Within LAK on r²SCAN geometries, an O atom (bonded to 1 Ga and 2 Zn; 3.10 Å from the defect) at interstitial H (charge +1; as a hydroxyl; nearest metals Ga at 2.4 Å, In at 2.7 Å, Ga at 2.8 Å, Zn at 2.9 Å and In at 3.5 Å) in low-density amorphous InGaZnO₄ (5.53 g/cm³) (remark: such values missed their lab check; a learned potential made the glass) is found to have a ¹⁷O quadrupolar coupling constant C_Q of 4.67 MHz. Within r2SCAN meta-GGA, an O atom (bonded to 3 In and 1 Ga; 2.70 Å from the defect) at an O vacancy holding one H (charge +1; as H on metal; the missing O was bonded to 3 In; nearest metals In at 2.0 Å, In at 2.1 Å, In at 2.2 Å, In at 3.2 Å and Ga at 3.6 Å) in non-crystalline In–Ga–Zn oxide with [In]:[Ga]:[Zn] = 3:1:1 (remark: such values missed their lab check; a learned potential made the glass) is found to have a ¹⁷O quadrupolar coupling constant C_Q of 1.72 MHz and an asymmetry parameter η of the electric field gradient tensor of 0.08. An O atom (bonded to 2 In and 1 Zn; to 3 In and 1 Zn without the defect; 2.50 Å from the defect) at interstitial H (charge +1; as a hydroxyl; nearest metals Zn at 2.3 Å, Zn at 2.6 Å, Zn at 2.7 Å, In at 2.8 Å and In at 2.8 Å) in non-crystalline In–Ga–Zn oxide with [In]:[Ga]:[Zn] = 4:2:3 was studied in HSE06 on r²SCAN geometries (remark: such values missed their lab check; a learned potential made the glass), where its ¹⁷O quadrupolar coupling constant C_Q equals -1.92 MHz. Within LAK on r²SCAN geometries, an O atom (bonded to 2 In and 1 Zn; to 2 In and 2 Zn without the defect; 2.27 Å from the defect) at an O vacancy (charge 0; the missing O was bonded to 1 In, 1 Ga and 1 Zn; nearest metals Zn at 1.5 Å, Ga at 1.7 Å, In at 2.7 Å, Zn at 3.2 Å and Zn at 3.4 Å) in non-crystalline In–Ga–Zn oxide with [In]:[Ga]:[Zn] = 5:1:6 (remark: such values missed their lab check; a learned potential made the glass; it may ionize in a larger cell) is found to have a ¹⁷O quadrupolar coupling constant C_Q of 4.36 MHz.